DFT results

When a (1 1 0)-oriented surface of calcium zinc germanide Ca5Zn4Ge (space group P4/mmm) (10.1 Å film) is calculated with HSEsol, the density of states within about 0.2 eV of the Fermi level is 0.551 states/eV per atom. When the (100) surface of La2Au2Ga (space group P4/mbm) (3.9 Å film) is calculated with r²SCAN+SOC, the work function is 3.53 eV. When Se substituting for S (Se_{S}) (2-fold site) in orthorhombic antimony trisulfide (1 in 24) is calculated with PET-OMat-S (machine-learned potential) (remark: doubtful: it includes the strain energy of another functional's geometry), the substitution energy is 0.02 eV. When the barium iron niobium oxide Ba3FeNb2O9 (space group P-3m1) is calculated with SevenNet-l3i5 (machine-learned potential), the volume is 14.4 Å³/atom. When a (11-20) film of BaZnGe (about 9 Å thick, with La for the outermost Ba) is calculated with optB88-vdW, the work function is 3.18 eV. When the (11-20) surface of CoNiCu2 (space group R3m) (7.4 Å film) is calculated with HISS, the calculated band gap is 0.00 eV. When a (11-20)-oriented surface of zirconium titanium oxide Zr6Ti12O (space group R-3m) (9.0 Å film) is calculated with DFT-PBEsol, the density of states within about 0.2 eV of the Fermi level is 1.264 states/eV per atom. We ran BLYP on Ag substituting for Au (Ag_{Au}) in Zr-Pd-Au compound ZrPd9Au2 (space group P4/mmm) (1 in 4) and found that its density of states within about 0.4 eV of the Fermi level is 0.838 states/eV per atom. We ran HSE12 on Y2SeSTe (space group Imm2) and found that its elastic Debye temperature is 244.4 K. When AgAlO2 (space group Pna21) is calculated with DFT (LDA) (remark: doubtful: it includes the strain energy of another functional's geometry), the formation energy is -2.13 eV/atom. When Bi substituting for Sn (Bi_{Sn}) in Na3Sn2F6Cl (space group R-3c) (1 in 4) is calculated with DFT (r2SCAN), the lattice constant a is 5.687 Å, the lattice constant c is 42.24 Å, the mean distance from the doped site to its 3 nearest neighbours is 2.214 Å and the change in volume per atom is -1.835 %. We ran DFT (LDA) on Cl substituting for S (Cl_{S}) in silver copper titanium sulfide AgCu2TiS4 (space group I-42m) (1 in 16) (remark: doubtful: it includes the strain energy of another functional's geometry) and found that its substitution energy is -0.86 eV. We ran DFT (r2SCAN) on the Ni-Sn compound NiSn2 (space group Pnma) and found that its formation energy is -0.05 eV/atom. When the cesium thallium iodide CsTl4I5 (space group Immm) is calculated with DFT (r2SCAN), the lattice constant a is 5.063 Å, the lattice constant b is 7.228 Å, the lattice constant c is 25.53 Å, the density is 5.634 g/cm³, the mean distance to the nearest neighbour is 3.517 Å and the shortest distance between two atoms is 3.487 Å. When the (100) surface of HfTiB4 (space group I-4m2) (6.4 Å film) is calculated with HSE03, the calculated band gap is 0.00 eV. When a neutral Ge interstitial in MgAl2GeN4 (space group Pm) (32-atom cell, from the pure elements) is calculated with DFT-PBEsol, the formation energy is 7.57 eV. We ran TM on the Rh-Ga compound Rh7Ga (space group Fm-3m) and found that its density of states within about 0.4 eV of the Fermi level is 1.043 states/eV per atom. When a 2D form of niobium chromium selenide NbCr2Se6 (space group C2/m) (1 layer) is calculated with rVV10, the density of states within about 0.2 eV of the Fermi level is 0.445 states/eV per atom, the spin polarisation near the Fermi level is 64.96 % and the largest spin moment on one atom is 2.555 μB. We ran DFT (r2SCAN) on Nb substituting for Hf (site 2 of 3) in Hf3Ti3C2N4 (space group P3m1) (1 in 12) and found that its substitution energy is 1.30 eV. When InGaBP3 (space group Cm) is calculated with MS1, the hole mass (harmonic mean over directions) is 0.268 m_e. We ran LDA+U on neutral antisite U on the Cd sublattice (U_{Cd}) in β-UCdO4 (24-atom cell) and found that its calculated gap between filled and empty levels is 0.024 eV. When the tantalum molybdenum selenide TaMoSe4 (space group Pmma) is calculated with rVV10, the formation energy is -0.65 eV/atom. We ran r²SCAN+SOC on N substituting for C (N_{C}) (site 6 of 7) in hafnium tantalum niobium carbide Hf2Ta3Nb2C7 (space group I4mm) (2.86% N) and found that its density of states within about 0.4 eV of the Fermi level is 0.289 states/eV per atom. When the V-Ni compound V8Ni (space group I4/mmm) is calculated with DFT (r2SCAN), the formation energy is -0.07 eV/atom. When the nickel cobalt telluride NiCo2Te4 (space group I41/amd) is calculated with revTPSS, the density of states within about 0.4 eV of the Fermi level is 0.427 states/eV per atom. When a (0 0 1)-oriented surface of MgB2C2 (space group Pnnm) (8.3 Å film) is calculated with DFT (r2SCAN), the electron affinity is 3.52 eV. When W substituting for Mo (W_{Mo}) in Mo-Mn-Ga compound MoMn2Ga (space group P4/mmm) (25% W) is calculated with optB88-vdW, the density of states within about 0.4 eV of the Fermi level is 1.023 states/eV per atom, the spin polarisation near the Fermi level is -24.41 % and the largest spin moment on one atom is 0.313 μB. We ran vdW-DF3-opt2 on a (1 0 0)-oriented surface of W-Pt-Ni compound WPtNi (space group I4mm) (5.4 Å film) and found that its density of states within about 0.2 eV of the Fermi level is 1.219 states/eV per atom. We ran DFT-PBEsol on the barium hafnium tantalum oxide Ba2HfTaO6 (space group Fm-3m) (remark: doubtful) and found that its density of states within about 0.4 eV of the Fermi level is 0.181 states/eV per atom. We ran hybrid DFT (HSE06) on a (1 1 0)-oriented surface of sodium lithium antimonide NaLi2Sb (space group Fm-3m) (12.0 Å film) and found that its electron affinity is 2.80 eV. We ran PET-MAD-S 1.6+D3(BJ) (machine-learned potential) on the cesium thallium iodide Cs2Tl3I5 (space group C2/m) and found that its formation energy is -1.32 eV/atom. We ran DFT (LDA) on Ta3V3Nb (space group R-3) (remark: doubtful: it includes the strain energy of another functional's geometry) and found that its formation energy is 0.06 eV/atom.